Calculated properties

- W at the Σ5 (001) twist grain boundary in bcc Mo, 1.01 solute atoms per nm²: DFT-PBEsol (remark: the same calculation in r2SCAN missed its lab check; the solute's site lies off the boundary plane) segregation energy at the most stable site, relative to the most stable site in bulk Mo (negative = bound) 0.03 eV